crystal	space group	functional	remark	result
cubic Cd3Te2Cl2	I2_13	PET-MAD-S 1.6 (machine-learned potential)	-	Voigt–Reuss–Hill shear modulus 6.98 GPa; E_Hill 17.95 GPa; elastic constant C11 20.73 GPa; elastic constant C12 10.65 GPa; elastic constant C44 8.68 GPa; isotropic Poisson ratio (VRH) 0.286
InAl4As4P	R3m	PET-MAD-S 1.6+D3(BJ) (machine-learned potential)	-	Voigt–Reuss–Hill shear modulus 37.80 GPa; E_Hill 95.89 GPa; elastic constant C11 125.8 GPa; elastic constant C12 44.19 GPa; elastic constant C13 35.04 GPa; elastic constant C33 141.3 GPa
tetragonal ordered Cd0.25Zn0.75O	P-4m2	LDA	-	Voigt–Reuss–Hill shear modulus 30.99 GPa; E_Hill 86.84 GPa; elastic constant C11 204.7 GPa; elastic constant C12 94.20 GPa; elastic constant C13 136.4 GPa
orthorhombic RhGaS	Pmn2_1	PBEsol	-	Voigt–Reuss–Hill shear modulus 71.04 GPa; E_Hill 181.1 GPa; isotropic Poisson ratio (VRH) 0.275; longitudinal wave velocity of the polycrystalline aggregate 5.643 km s⁻¹; polycrystalline shear wave velocity 3.145 km s⁻¹
PtCoZnGa	F-43m	MACE-MPA-0 (machine-learned potential)	not the ground state	Voigt–Reuss–Hill shear modulus 32.68 GPa; E_Hill 92.29 GPa; elastic constant C11 185.3 GPa; elastic constant C12 169.4 GPa; elastic constant C44 74.96 GPa; isotropic Poisson ratio (VRH) 0.412
tetragonal Ca2MgNBi	P4/mmm	PBEsol	-	Voigt–Reuss–Hill shear modulus 51.39 GPa; E_Hill 121.6 GPa; elastic constant C11 128.5 GPa; elastic constant C12 17.48 GPa; elastic constant C13 40.77 GPa; elastic constant C33 122.2 GPa
Mg3Sc6HfTi2	Cmmm	PET-MAD-S 1.6 (machine-learned potential)	-	Voigt–Reuss–Hill shear modulus 26.50 GPa; E_Hill 68.41 GPa; maximum phonon frequency at Γ (simulation cell) 225.3 cm⁻¹; enthalpy of mixing ΔH_mix from the P4/mmm end members MgSc2Hf and MgSc2Ti 6.493 meV atom⁻¹; isotropic Poisson ratio (VRH) 0.291; longitudinal wave velocity of the polycrystalline aggregate 4.892 km s⁻¹
InGaAl2Sb4	P3m1	PBEsol	-	Voigt–Reuss–Hill shear modulus 25.56 GPa; E_Hill 65.43 GPa; elastic constant C11 86.07 GPa; elastic constant C12 35.00 GPa; elastic constant C13 25.31 GPa; elastic constant C33 103.0 GPa